Simulation summary

## KCeS2 (space group R-3m), La substituting for Ce, 1 in 7
hybrid DFT (HSE06) results
remark: doubtful
calculated widest band gap in the vicinity of the Fermi level: 2.691 eV

## rhombohedral BiAlO3 (space group R3c), Ag substituting for Al, 1 in 8
GW (G0W0@r2SCAN) results
remark: doubtful
calculated widest band gap in the vicinity of the Fermi level: 2.096 eV